Computed values

Sc2RuGa (P4/mmm)
functional: DFT (r2SCAN)
number of electrons in occupied 3d states per Sc atom: 1.8
barycentre of the filled part of the Sc 3d band referenced to the Fermi energy: -1.94 eV
number of electrons in occupied 4d states per Ru atom: 7.5
barycentre of the filled part of the Ru 4d band referenced to the Fermi energy: -2.09 eV
number of electrons in occupied 4s states per Ga atom: 1.2
barycentre of the filled part of the Ga 4s band referenced to the Fermi energy: -6.52 eV

C12H7CuF5N (P-1)
functional: r2SCAN+rVV10
main component Vzz of the EFG tensor at N: -5.68 ×10²¹ V/m²
η of the EFG at N: 0.04
magnitude of the N quadrupole coupling constant: 2.81 MHz
max. NQR freq. (N): 2.13 MHz
main component Vzz of the EFG tensor at Cu: -15.4 ×10²¹ V/m²
η of the EFG at Cu: 0.09